DFT results

DFT (LDA) predicts that CsCl-type potassium hydride (space group #221) (under biaxial strain of -2.4% in the (001) plane) has a static k value of 8.6.